Computed values

- MgO (space group Fm-3m), Ti on Mg's site next to interstitial H, charge -1, spin 1, about C3v symmetry, nucleus: H with 1 Ti at 1.69 Å and 3 Mg at 1.79 Å, part of the defect, 1.69 Å from the atom with the most spin: HSE06 smallest-magnitude principal value of the ¹H hyperfine tensor -0.64 MHz, ¹H hyperfine parameter A2 (principal values ordered by magnitude) -34.1 MHz, ¹H HFC Azz (principal value of largest magnitude) -34.1 MHz